With r2SCAN+rVV10, we obtain for the (201) surface of HfTiMnNiSi2 (space group P21/m) a WF of 4.27 eV.